Calculations on a surface Ru atom (bonded to H, 6 Al and 4 Ru, and to 2 C of the adsorbate; 0.2 Å above the adsorbate-free surface's top heavy atom) beside intact adsorbed acetylacetone (enol) on bare RuAl(110) (coverage 1.00 per nm²) with RPBE ΔSCF on r2SCAN+rVV10 geometries (remark: its lab check passed, but had no case like this) yield a Ru 3d5/2 CLS relative to the substrate component of 0.23 eV.